Simulation summary

crystal  space group  system  theory  result
Cd3HgSe3S  Amm2  -  DFT-r2SCAN  average bond length from Se to its 4 closest atoms 2.654 Å
C₃Hf₄N₃Nb₂  P2/m, monoclinic  neutral Hf vacancy (V_Hf) (site 2 of 2), 24-atom cell  DFT-r2SCAN  mean radial shift ⟨Δr⟩ of the defect's first neighbours (negative if inward) 0.088 Å; maximum host-atom displacement 0.194 Å